Simulation summary

amorphous mixed oxide of indium, gallium and zinc in the atomic proportions 3:1:1, H atom (of a hydroxyl; nearest O at 0.982 and 1.91 Å; its O has Ga at 1.93 Å (which has 5 O), Ga at 2.11 Å (6 O), In at 2.62 Å (6 O)) at interstitial H (charge +1; as a hydroxyl; nearest metals Ga at 2.4 Å, In at 2.6 Å, Ga at 2.6 Å, In at 2.9 Å and In at 2.9 Å) by HSE06 on r²SCAN geometries (remark: such values missed their lab check, which had only other elements; a learned potential made the glass) => ²H quadrupolar coupling constant (C_Q) 0.244 MHz, electric field gradient asymmetry parameter 0.04
amorphous Ga-Zn oxide (Ga:Zn = 2:1), H atom (neighbours Ga at 1.66 Å (which has 3 O), Ga at 1.83 Å (4 O); nearest O at 2.77 and 2.79 Å) at an O vacancy holding one H (charge +1; as H on metal; the missing O was bonded to 3 Ga; nearest metals Ga at 1.8 Å, Ga at 1.9 Å, Ga at 2.9 Å, Ga at 3.5 Å and Zn at 3.5 Å) by HSE06 on r²SCAN geometries (remark: such values missed their lab check, which had only other elements; a learned potential made the glass) => ²H quadrupolar coupling constant (C_Q) 0.071 MHz, electric field gradient asymmetry parameter 0.33
amorphous Ga-Zn oxide (Ga:Zn = 1:1), H atom (neighbours Ga at 1.55 Å (which has 4 O), Zn at 2.11 Å (4 O); nearest O at 2.31 and 2.49 Å) at interstitial H (charge -1; as H on metal; nearest metals Ga at 1.5 Å, Zn at 2.1 Å, Ga at 2.7 Å, Zn at 2.9 Å and Ga at 3.1 Å) by r2SCAN (remark: such values missed their lab check, which had only other elements; a learned potential made the glass; usually not the lowest form at this charge) => ²H quadrupolar coupling constant (C_Q) 0.086 MHz, electric field gradient asymmetry parameter 0.05
amorphous mixed oxide of indium, gallium and zinc in the atomic proportions 1:3:2, H atom (of a hydroxyl; nearest O at 0.971 and 2.17 Å; its O has Zn at 2.01 Å (which has 4 O), In at 2.21 Å (5 O), Zn at 2.23 Å (4 O)) at interstitial H (charge +1; as a hydroxyl; nearest metals Zn at 2.4 Å, In at 2.5 Å, Zn at 2.6 Å, Ga at 2.8 Å and Zn at 3.5 Å) by r2SCAN (remark: such values missed their lab check, which had only other elements; a learned potential made the glass) => ²H quadrupolar coupling constant (C_Q) 0.283 MHz, electric field gradient asymmetry parameter 0.00
In-Ga-O in the amorphous phase (In:Ga at. ratio 1:1), H atom (neighbours In at 1.81 Å (which has 5 O); nearest O at 2.48 and 2.50 Å) at an O vacancy holding one H (charge -1; as H on metal; the missing O was bonded to 2 In and 1 Ga; nearest metals Ga at 1.5 Å, In at 1.8 Å, In at 2.3 Å, Ga at 3.0 Å and Ga at 3.3 Å) by r2SCAN (remark: such values missed their lab check, which had only other elements; a learned potential made the glass; it may ionize in a larger cell; metals trap two of the electrons, and in HSE06 such forms are almost never as stable as charge +1) => ²H quadrupolar coupling constant (C_Q) 0.043 MHz, electric field gradient asymmetry parameter 0.32
In-Ga-O in the amorphous phase (In:Ga at. ratio 2:1), H atom (neighbours In at 1.77 Å (which has 5 O); nearest O at 2.49 and 2.65 Å) at interstitial H (charge -1; as H on metal; nearest metals In at 1.8 Å, Ga at 2.5 Å, Ga at 2.8 Å, Ga at 2.9 Å and Ga at 3.0 Å) by HSE06 on r²SCAN geometries (remark: such values missed their lab check, which had only other elements; a learned potential made the glass; usually not the lowest form at this charge; includes a lasting rearrangement of the glass) => ²H quadrupolar coupling constant (C_Q) 0.056 MHz, electric field gradient asymmetry parameter 0.11